{"compound": "InN(11-20) clean surface", "system": "reaction Mg(C5H5)2(g) → MgC5H5* + C5H5* (dissociative adsorption; MgC5H5 goes to the N atom and C5H5 to the In atom) at two top atoms that face each other across a trough (bare In and bare N), surface supercell of 1.40 nm²", "method": "transition-state theory on r²SCAN+rVV10", "remark": "this method missed its lab check on barriers; a higher saddle may lie on the way; a lower path may exist; the saddle may be that of another motion", "log10 k (s⁻¹) for barrier crossing from the adsorbed state, 400 °C": 2.6, "log10 k (s⁻¹) for barrier crossing from the adsorbed state, 550 °C": 4.5, "log10 k (s⁻¹) for barrier crossing from the adsorbed state, 700 °C": 5.8}
{"compound": "amorphous oxide with a metal composition of In:Ga:Zn = 5:1:6", "system": "In atom (with a share of the trapped electrons; neighbours O at 2.06, 2.13 and 2.15 Å; nearest metal In at 2.73 Å; 2.67 Å from the defect) at interstitial H (charge -1; as a hydroxyl; nearest metals Zn at 2.6 Å, In at 2.7 Å, Ga at 2.8 Å, Zn at 2.8 Å and In at 2.8 Å)", "method": "DFT (r2SCAN)", "remark": "not checked against measurements; a learned potential made the glass; it may ionize in a larger cell; metals trap two of the electrons, and in HSE06 such forms are almost never as stable as charge +1; without the cell's charged background, about 0.2 eV higher per unit of positive charge; with the core hole its sign may differ", "initial-state indium 1s core-electron binding energy minus its mean value in the film without defects [eV]": -0.01, "initial-state chemical shift of the In 1s XPS binding energy from the same atom's defect-free value [eV]": -0.31}
{"compound": "the reaction Rh(EtCp)(cod)* → Rh(EtCp)* + cod* on Rh(111) precovered with 7.6 O per nm²", "system": "1.57 nm² cell, cod: 1,5-cyclooctadiene", "method": "RPBE//rev-vdW-DF2", "remark": "the layer has a lower arrangement that the search missed; the search may have missed a lower arrangement of the layer; the path may rise further; only an estimate, as no saddle converged", "ETS relative to the gas-phase reactant [eV]": 1.75}
{"compound": "rhombohedral lanthanum aluminum oxide", "system": "Cl_{i} center", "method": "r²SCAN with HSE06 band edges", "remark": "a lower state may be missing; r2SCAN misplaces the host's 4f levels; a charge may not be stable; the carriers may be the host's own; the host's gap may be too narrow; the guest may have taken a host atom's site", "(3+/1+) charge transition level above the VBM [eV]": 0.30, "(3+/1+) charge transition level below the CBM [eV]": 5.02}
{"compound": "alpha-Al2O3", "space_group": "R-3c", "system": "C on Al's site next to La on Al's site, charge +1, C1 symmetry", "method": "PBEsol at r²SCAN's lattice", "average distance between the defect C atom and 3 neighboring O atoms [Å]": 1.299}
{"compound": "amorphous In-Ga oxide (In:Ga = 1:2)", "system": "O atom (of a hydroxyl; neighbours Ga at 1.97 Å (which has 4 O), In at 2.21 Å (6 O), In at 2.42 Å (6 O); H at 0.995 Å; 1.0 Å from the defect) at interstitial H (charge +1; as a hydroxyl; nearest metals Ga at 2.3 Å, In at 2.6 Å, In at 2.6 Å, Ga at 2.7 Å and Ga at 2.7 Å)", "method": "DFT (r2SCAN)", "remark": "such values missed their lab check; a learned potential made the glass", "¹⁷O C_Q [MHz]": -3.74, "asymmetry parameter η of the electric field gradient tensor": 0.57}
{"compound": "silanol-terminated SiO2 (α-cristobalite, (101) face) with 4.9 single ≡Si–OH sites per nm²", "system": "surface O atom (bonded to H and Si, and to Zr of the adsorbate; level with the adsorbate-free surface's top heavy atom) beside intact adsorbed Zr(OiPr)4, adsorbed at an areal density of 0.61/nm²", "method": "PBEsol ΔSCF on r²SCAN+rVV10 geometries", "remark": "its lab check passed, but had no case like this; at best metastable, as a reacted form is lower", "EB(O 1s) (adsorbate-free surface E_vac = 0, calibrated to one experimental line) [eV]": 538.65, "O 1s relative binding energy (substrate line set to zero) [eV]": 0.71}
{"compound": "fluorinated (-111) facet of m-HfO2 carrying 18.3 F per square nanometre", "system": "ligand transfer F* + TiCl4 → Cl* + TiFCl3, which hands Cl to a top Hf atom (originally bonded to 5 F and 3 O), cell area 1.31 nm²", "method": "r²SCAN+rVV10", "remark": "not checked against measurements; the ligand ends on another atom; the starting site has a lower form; the surface is metastable, as it has a lower form", "reaction energy from the most strongly bound state found to the separated products [eV]": 1.30}
{"compound": "the aqueous equilibrium [Cd(C2H8N2)(H2O)4]²⁺ ⇌ [Cd(C2H8N2)(OH)(H2O)3]⁺ + H⁺", "system": "ligand, in any protonation state: ethylenediamine", "method": "r²SCAN-D4/SMD//B3LYP-D4 with 12 explicit outer waters", "remark": "the same calculation in ωB97M-V/SMD missed its lab check; the method's mean absolute error on like measurements is 2.6 log units", "ionisation constant pKa at 25 °C": 6.6}
{"compound": "Ru(tmm)(CO)3* → Ru(CO)3* + tmm* on the Ru(10-15) surface precovered to 8.9 O nm⁻²", "system": "1.69 nm² cell, tmm: trimethylenemethane", "method": "optB88-vdW//rev-vdW-DF2", "remark": "the same calculation in rev-vdW-DF2 missed its lab check on clean surfaces' barriers; the layer has a lower arrangement that the search missed; the layer rearranges into a higher form than its reference, and a lower one may exist; the search may have missed a lower arrangement of the layer; the clean surface's value is doubtful", "ΔΔE_TS (covered − clean, each vs. gas phase) [eV]": 2.57}
{"compound": "cubic ordered In0.25Al0.75As", "space_group": "P-43m, No. 215", "system": "Pb_{Al} center, alloy with an ordered atomic arrangement", "method": "hybrid DFT (HSE06)", "remark": "spin-orbit coupling matters here, and is left out; this method missed its lab check", "(1+/0) charge transition level above the VBM [eV]": 1.41, "(1+/0) charge transition level below the CBM [eV]": 0.74, "(0/1−) charge transition level above the VBM [eV]": 1.78, "(0/1−) charge transition level below the CBM [eV]": 0.37}
{"compound": "amorphous oxide with a metal composition of In:Ga:Zn = 1:2:1", "system": "Ga atom (bonded to 5 O; 3.87 Å from the defect) at an O vacancy holding two H (charge 0; as two H on metals; the missing O was bonded to 2 Ga and 1 Zn; nearest metals Ga at 1.7 Å, Zn at 2.6 Å, Ga at 2.6 Å, Ga at 3.1 Å and Ga at 3.1 Å)", "method": "HSE06 on r²SCAN geometries", "remark": "such values missed their lab check; a learned potential made the glass; includes a lasting rearrangement of the glass", "⁷¹Ga NMR quadrupolar coupling parameter C_Q [MHz]": 14.7}